Computed values

AlN, defect pair of S substituting for N and S substituting for N, charge -1, spin 1/2, about Cs symmetry, nucleus: S with 4 Al at 2.21 to 2.25 Å, part of the defect, 2.25 Å from the atom with the most spin by r²SCAN on HSE06 geometries (remark: the isotropic part lacks core polarization) => isotropic hyperfine parameter a for ³³S 0.19 MHz, ³³S anisotropic hf interaction constant b (A_parallel = a_iso + 2b) 0.02 MHz
C (Fd-3m), defect pair of a substitutional O atom and a substitutional S atom, charge +1, spin 1/2, about Cs symmetry, nucleus: S with 3 C at 1.68 to 1.72 Å, part of the defect, 2.71 Å from the atom with the most spin by r²SCAN on HSE06 geometries (remark: the isotropic part lacks core polarization) => isotropic hyperfine parameter a for ³³S 28.2 MHz, ³³S anisotropic hf interaction constant b (A_parallel = a_iso + 2b) 2.19 MHz
monoclinic HfO2, defect pair of S substituting for O and an O monovacancy, charge +1, spin 1/2, on the O site with 3 Hf at a mean 2.08 Å and the O site with 3 Hf at a mean 2.08 Å, about C1 symmetry, nucleus: S with 4 Hf at 2.37 to 2.94 Å, part of the defect, 3.82 Å from the atom with the most spin by PBEsol on HSE06 geometries (remark: the isotropic part lacks core polarization) => isotropic hyperfine parameter a for ³³S 30.2 MHz, ³³S anisotropic hf interaction constant b (A_parallel = a_iso + 2b) 2.99 MHz
wurtzite GaN (P63mc), Fe on Ga's site next to S on N's site, charge 0, spin 2, about Cs symmetry, nucleus: S with 3 Ga at 2.23 to 2.24 Å and 1 Fe at 2.29 Å, part of the defect, 2.29 Å from the atom with the most spin by r²SCAN on HSE06 geometries (remark: the isotropic part lacks core polarization) => isotropic hyperfine parameter a for ³³S 13.3 MHz, ³³S anisotropic hf interaction constant b (A_parallel = a_iso + 2b) 1.22 MHz